Simulation summary

* SiO2(101) (α-cristobalite, 4.9 Cl/nm²), etch step (*O)3SiCl + HF(g) + HF(g) → (*O)3SiF + HCl(g) + HF(g) (HF replacing Cl, with a second HF as the proton's relay), computational cell spanning 1.63 nm² in the surface plane: HSE06-D3(BJ)//r2SCAN+rVV10 with a CCSD(T) cluster correction (remark: r2SCAN+rVV10 missed its lab check on barriers) barrier height ΔE‡ above the adsorbed pre-reaction complex 1.38 eV, barrier height relative to the separated reactants 0.95 eV, backward activation energy E_a,b (adsorbed products as reference) 1.91 eV
* H–Si(110) (every top-layer Si singly H-terminated), reaction PH2(tBu) → PH(tBu)* + H* (opening one of the surface's Si-Si bonds; PH2(tBu) = (tert-butyl)phosphine), cell footprint 1.25 nm²: rev-vdW-DF2//r2SCAN+rVV10 (remark: r2SCAN+rVV10 missed its lab check on barriers) barrier height measured from the adsorbed state 1.53 eV, TS energy relative to separated reactants 1.22 eV